Simulation summary

YPtPdIn (P63mc), neutral Pd interstitial, 32-atom cell, from the pure elements by vdW-DF3-opt1 (remark: doubtful: it includes the strain energy of another functional's geometry) => defect formation enthalpy ΔH$_f$ -0.3 eV
ordered GaP$_{0.875}$As$_{0.125}$ (P1), neutral Ga vacancy (site 5 of 8), 32-atom cell by r²SCAN (remark: doubtful: the moment doesn't fit the electron count, so bands are partly filled on this k-mesh) => cell spin magnetic moment 0.556 μB, max. atomic spin moment m$_s$ 0.332 μB
Hf6GaSb2 (P-62m), (10-10) surface, 13.0 Å film by GGA-PBEsol => calculated bandgap 0.0 eV
FeCo8 (I4/mmm), (100) surface, 7.4 Å film by MEAM (force field) => γ$_{surf}$ 2.2 J m-2
AlB2-type hafnium diboride (P6/mmm), Li atom occupying a Hf lattice site, 1 in 8 by r²SCAN => energy of substitution 3.1 eV
In5AlN5As (P1), Cd substituting for In (site 3 of 5), 1 in 10 by GGA-PBEsol => energy of substitution 0.8 eV
Mo$_3$B$_2$ (P4/mbm), Y atom occupying a Mo lattice site (12-fold site), 16.7% Y by LDA => electronic density of states near the Fermi level (within about 0.4 eV) 0.504 states/eV per atom
ordered Ge$_{0.5}$Si$_{2.5}$C (P3m1), (11$\bar{2}$0) surface, 6.7 Å film by HSE => calculated bandgap 0.6 eV
ordered In$_{0.375}$Ga$_{0.625}$Te$_{0.5}$Se$_{0.5}$ (Pm), I atom occupying a Se lattice site (site 4 of 4), 1 in 8 by rVV10 (remark: doubtful) => energy of substitution 0.5 eV
Hf2VCN2 (P3m1), (11-20) surface, 7.9 Å film by r²SCAN => average nearest-neighbor distance 2.044 Å, slab thickness d between the centres of the outermost atoms 6.303 Å, shortest interatomic contact 1.854 Å
C14 Laves phase ScTc2 (P63/mmc), neutral Tc vacancy (6-fold site), 36-atom cell, Sc-rich by vdW-DF3-opt1 (remark: doubtful: it includes the strain energy of another functional's geometry) => defect formation enthalpy ΔH$_f$ 2.3 eV
tavorite LiFeSO$_4$F (P$\bar{1}$) by PBEsol+DMFT => max. long-lived d moment (PM state) 3.887 μB, largest unscreened (instantaneous) d-shell local moment 3.901 μB
ordered Ga$_{1.5}$Al$_{0.5}$Se$_{0.5}$Te$_{2.5}$ (Cm) by r²SCAN => hole effective mass (harmonic mean over directions) 0.719 m_0
SrH$_2$S$_2$ (P$\bar{3}$m1), neutral H vacancy, 45-atom cell by r2SCAN+D3(BJ) => average outward displacement of the defect's nearest neighbors -0.003 Å, largest host-atom relaxation distance 0.078 Å
Rh$_3$Zn (P6$_3$/mmc), neutral C interstitial defect, 24-atom cell by vdW-DF3-opt1 => electronic density of states near the Fermi level (within about 0.4 eV) 1.041 states/eV per atom
Sc2AgGa2 (P4/mbm), (100) surface, 13.4 Å film by GGA-PBEsol => work function φ 3.7 eV